Computed values

When HfZrCoAs in P21/m is calculated with r²SCAN, the average atomic basin volume of hafnium from Bader analysis is 14.6 Å^3, the average atomic basin volume of zirconium from Bader analysis is 14.7 Å^3, the average atomic basin volume of cobalt from Bader analysis is 18.1 Å^3 and the average atomic basin volume of arsenic from Bader analysis is 22.1 Å^3.

When FeIrPt2 in Cmmm is calculated with r²SCAN, the on-site magnetic moment m_Fe is 3.41 μB, the on-site magnetic moment m_Ir is 0.40 μB and the on-site magnetic moment m_Pt is 0.32 μB.

We ran r²SCAN+rVV10 on Sn4S5 in I4/m and found that its R(450 nm) is 47 %, its R(550 nm) is 41 %, its R(633 nm) is 32 % and its R(650 nm) is 30 %.

When Sr4SnRuO8 in P4/mmm is calculated with r²SCAN, the lightness (L*) is 46, the a* (CIELAB colour) is -6, the colour coordinate b* is 1 and the colour coordinate C* (CIELAB) is 6.